{"formula": "cubic HfTlAg3S4", "sg": "No. 215", "xc": "BEEF-vdW", "formation enthalpy [eV atom⁻¹]": -0.67}
{"formula": "monoclinic ScY4LaO9", "sg": "No. 8", "xc": "r²SCAN", "formation enthalpy [eV atom⁻¹]": -3.81}